* hexagonal Li₂O₂ (P6₃/mmc): r²SCAN, of the electrons alone, at long wavelengths refractive index 1.696, linear birefringence 0.303
* trigonal Ga₄In₂O₉ (P3̄c1): r²SCAN+rVV10 crystal density 6.85 g/cc, decomposition energy (negative if stable) 44 meV atom⁻¹, cohesive energy 4.90 eV atom⁻¹
* orthorhombic Bi₄O₄Se₃ (Amm2): rev-vdW-DF2 computed energy gap 0.54 eV
* WMo3 (Fm-3m): r2SCAN atomic volume 15.7 Å³/atom